DFT results

TASK on r2SCAN geometries gives ZnO:Al (P6₃mc) with [Al] = 5.9×10²⁰ cm⁻³ (1.39% of Zn sites) (neutral dopants in a periodic supercell, undoped r2SCAN lattice parameters, without SOC) (remark: not checked against measurements) an EF − E_CBM of the pure host at equal electron concentration with a homogeneous compensating background charge of 0.793 eV.

TASK on r2SCAN geometries gives β-Ga2O3 (C2/m) containing Zr_Ga defects at 9.5×10²⁰ cm⁻³ (2.5% of all Ga sites) (dopants: neutral and periodic, site neighbors: 6 O, lattice: undoped r2SCAN, SOC: off) (remark: not checked against measurements) a Fermi energy EF above the conduction-band minimum (CBM) of 0.944 eV.

DFT-r2SCAN predicts that β-Ga2O3 (C2/m) with Si on 8.33% of the Ga sites (3.2×10²¹ cm⁻³) (periodic array of neutral dopants, site beside 4 O, at the undoped r2SCAN lattice, no spin-orbit coupling) (remark: not checked against measurements) has a Fermi energy EF above the conduction-band minimum (CBM) of 1.851 eV.

LAK on r2SCAN geometries predicts that InGaZnO4 (R3m) with Zr on 6.25% of the Zn sites (7.7×10²⁰ cm⁻³) (crystal with Ga and Zn in separate layers, periodic array of neutral dopants, at the undoped r2SCAN lattice, no spin-orbit coupling) (remark: not checked against measurements) has a Fermi energy EF above the conduction-band minimum (CBM) of 1.367 eV.

LAK on r2SCAN geometries gives β-Ga2O3 (C2/m) containing Ta_Ga defects at 6.3×10²⁰ cm⁻³ (1.67% of all Ga sites) (dopants: neutral and periodic, site neighbors: 6 O, lattice: undoped r2SCAN, SOC: off) (remark: not checked against measurements) an EF − E_CBM of the pure host at equal electron concentration with a homogeneous compensating background charge of 0.820 eV.

LAK on r2SCAN geometries predicts that Si-doped ZnO (P63mc, 2.78% of Zn sites substituted, 1.2×10²¹ cm⁻³) (neutral dopants in a periodic supercell, undoped r2SCAN lattice parameters, without SOC) (remark: not checked against measurements) has a Fermi energy EF above the conduction-band minimum (CBM) of 1.624 eV.

LAK on r2SCAN geometries predicts that SnO2 (P42/mnm) doped on the O site at an atomic ratio Cl/(Cl+O) of 2.08% (1.1×10²¹ cm⁻³) (periodic dopants (q = 0, site sym. mm2), undoped r2SCAN cell, w/o SOC) (remark: not checked against measurements; another form is close in energy, and other methods may prefer it) has an εF − εc for rigid undoped-host bands at matched electron concentration of 1.250 eV and a density of states at EF with the host bands unperturbed and EF shifted to give the same electron concentration of 1.8e+21 per eV per cm³.

DFT-r2SCAN predicts that Sb-doped Si3Ge (P-4m2, 2.08% of Ge sites substituted, 2.5×10²⁰ cm⁻³) (ordered alloy, neutral dopants in a periodic supercell, undoped r2SCAN lattice parameters, without SOC) (remark: not checked against measurements; the sampled k-points may miss some valleys) has a Fermi energy EF above the conduction-band minimum (CBM) of 0.257 eV.

DFT-r2SCAN predicts that ZnO (P63mc) with F on 6.25% of the O sites (2.6×10²¹ cm⁻³) (periodic array of neutral dopants, at the undoped r2SCAN lattice, no spin-orbit coupling) (remark: not checked against measurements) has an EF − E_CBM of the pure host at equal electron concentration with a homogeneous compensating background charge of 1.785 eV.

HSE06 on r2SCAN geometries gives β-Ga2O3 (C2/m) with substitutional Ta_Ga at a concentration of 3.2×10²¹ cm⁻³ (8.33% of Ga sites) (dopants: neutral and periodic, site neighbors: 6 O, lattice: undoped r2SCAN, SOC: off) (remark: not checked against measurements; dopant states pin the Fermi level, so the carrier count is an estimate) an εF − εc for rigid undoped-host bands at matched electron concentration of 1.553 eV and a density of states at EF with the host bands unperturbed and EF shifted to give the same electron concentration of 2.6e+21 per eV per cm³.

HSE06 on r2SCAN geometries predicts that InGaZnO4 (R3m) with Zr on 25% of the In sites (3.1×10²¹ cm⁻³) (crystal with Ga and Zn in separate layers, periodic array of neutral dopants, at the undoped r2SCAN lattice, no spin-orbit coupling) (remark: not checked against measurements; the Fermi level is uncertain) has a Fermi energy EF above the conduction-band minimum (CBM) of 1.914 eV.

HSE06 on r2SCAN geometries gives InGaZnO4:Sn (R3m, 11.1% substitution on the Ga site, [Sn] = 1.4×10²¹ cm⁻³) (host crystal with unmixed Ga and Zn layers at its undoped r2SCAN lattice constants, regularly spaced neutral dopants, without spin-orbit effects) (remark: not checked against measurements) an EF − E_CBM of the pure host at equal electron concentration with a homogeneous compensating background charge of 1.374 eV.

DFT-r2SCAN predicts that the 3C polytype of SiC (F-43m) with bismuth substituting for 6.25% of the carbon at a dopant density of 3.0×10²¹ cm⁻³ (neutral dopants in a periodic supercell, undoped r2SCAN lattice parameters, without SOC) (remark: not checked against measurements) has an EF − E_CBM of the pure host at equal electron concentration with a homogeneous compensating background charge of 0.963 eV.

TASK on r2SCAN geometries gives GaAs:Te (F-43m, N_Te = 3.4×10²⁰ cm⁻³, 1.56% of As sites) (neutral dopants in a periodic supercell, undoped r2SCAN lattice parameters, without SOC) (remark: not checked against measurements; the sampled k-points may miss some valleys) a Fermi energy EF above the conduction-band minimum (CBM) of 0.526 eV.

HSE06 on r2SCAN geometries gives the 3C polytype of SiC (F-43m) with tellurium substituting for 6.25% of the silicon at a dopant density of 3.0×10²¹ cm⁻³ (neutral dopants in a periodic supercell, undoped r2SCAN lattice parameters, without SOC) (remark: not checked against measurements) an εF − εc for rigid undoped-host bands at matched electron concentration of 1.439 eV and a density of states at EF with the host bands unperturbed and EF shifted to give the same electron concentration of 7.9e+21 per eV per cm³.

TASK on r2SCAN geometries gives ZnO (P63mc) with Nb on 2.78% of the Zn sites (1.2×10²¹ cm⁻³) (periodic array of neutral dopants, at the undoped r2SCAN lattice, site symmetry m, no spin-orbit coupling) (remark: not checked against measurements; another form is close in energy, and other methods may prefer it) a Fermi energy EF above the conduction-band minimum (CBM) of 1.126 eV.